| crystal | symmetry | theory | remark | ΔH_f [eV atom⁻¹] |
|---|---|---|---|---|
| Cu2SnS2Te | Imm2 | PBEsol+D3(BJ)-ATM | - | -0.28 |
| ScCo2Ga | Cmcm | GGA-PBEsol | - | -0.28 |
| Hf2Sn | I4/mcm | HSE06 | - | -0.37 |
| CdZn4S2Te3 | Cm | PET-OMAD-S (machine-learned potential) | - | -0.52 |
| Hf4CrN4 | I4/m | MACE-MPA-0 (machine-learned potential) | - | -1.44 |
| Mg2TiVIr2Zn2 | P-4m2 | r²SCAN | - | -0.40 |
| YNi2Ga | P6_3/mmc | optB88-vdW | doubtful: it includes the strain energy of another functional's geometry | -0.57 |
| Sc2PdAl4Ge2 | I4/mmm | MS-B86bl | doubtful: it includes the strain energy of another functional's geometry | -0.62 |
| Mg2ScNbO6 | Fm-3m | LAK | - | -2.57 |
| KCd2Hg2P3 | R-3m | GGA-PBEsol | - | -0.10 |
| Ta4ReWMnCu | Pmm2 | HSE06 | - | -0.01 |
| Hf5SnN8 | F-43m | PET-OMAD-S (machine-learned potential) | - | -1.48 |
| Cu2SiS2Se | Imm2 | PET-OMAD-S (machine-learned potential) | - | -0.43 |
| RuBi2 | Fm-3m | LDA | - | 0.22 |
| WPdSi | Pnma | LDA | doubtful: it includes the strain energy of another functional's geometry | -0.27 |
| Sc9Al3O2 | P-3m1 | MACE-MPA-0 (machine-learned potential) | - | -1.14 |
| Zn5S2Se2Te | C2/m | r²SCAN | - | -0.52 |
| Sc4AlSiNO8 | P2_1/c | GGA-PBEsol | - | -3.14 |
| pyrophyllite dehydroxylate (Al2Si4O11) | - | rev-vdW-DF2 | - | -2.99 |
| ZrTiCo2 | P4_2/mmc | GGA-PBEsol | - | -0.33 |
| Co2NiSi2 | P3m1 | RPA@PBEsol | doubtful: it includes the strain energy of another functional's geometry | 0.03 |
| Ca2ScO3F | P4/nmm | SevenNet-l3i5 (machine-learned potential) | - | -3.27 |
| Ge3Si3C4 | R3m | r²SCAN | - | 0.64 |
| PuSe | Pm-3m | r²SCAN | - | -1.86 |